First-principles data

r²SCAN+rVV10 predicts that monoclinic C₉H₁₄O₂ (space group P2₁) has a mean Bader basin volume (C) of 7.9 Å³, a mean Bader basin volume (H) of 6.3 Å³ and a mean Bader basin volume (O) of 17.0 Å³.
DFT-r2SCAN gives rhombohedral Sr₂Zn₇ (space group R-3m) a mean Bader basin volume (Sr) of 19.2 Å³ and a mean Bader basin volume (Zn) of 19.6 Å³.
r²SCAN+U+rVV10 gives monoclinic Co(BF₄)₂ (space group C2/c) a mean Bader basin volume (Co) of 10.1 Å³, a mean Bader basin volume (B) of 1.0 Å³ and a mean Bader basin volume (F) of 14.0 Å³.
r²SCAN+U predicts that monoclinic Na₄NiPd₃O₈ (space group C2/m) has a mean Bader basin volume (Na) of 7.8 Å³, a mean Bader basin volume (Ni) of 10.2 Å³, a mean Bader basin volume (Pd) of 12.6 Å³ and a mean Bader basin volume (O) of 12.6 Å³.
r²SCAN+rVV10 predicts that monoclinic RbCrP₂Se₃S₄ (space group C2) has a mean Bader basin volume (Rb) of 28.5 Å³, a mean Bader basin volume (Cr) of 10.2 Å³, a mean Bader basin volume (P) of 12.3 Å³, a mean Bader basin volume (Se) of 31.5 Å³ and a mean Bader basin volume (S) of 29.8 Å³.
DFT-r2SCAN predicts that rhombohedral ZrTa₃Fe₈ (space group R3m) has a mean Bader basin volume (Zr) of 13.2 Å³, a mean Bader basin volume (Ta) of 15.8 Å³ and a mean Bader basin volume (Fe) of 13.1 Å³.
r²SCAN+rVV10 gives tetragonal MgHg₂CdS₄ (space group I-42m) a mean Bader basin volume (Mg) of 6.4 Å³, a mean Bader basin volume (Hg) of 25.0 Å³, a mean Bader basin volume (Cd) of 20.4 Å³ and a mean Bader basin volume (S) of 30.0 Å³.
r²SCAN+U predicts that monoclinic Fe₄O₃F₅ (space group Cm) has a mean Bader basin volume (Fe) of 8.1 Å³, a mean Bader basin volume (O) of 13.5 Å³ and a mean Bader basin volume (F) of 12.4 Å³.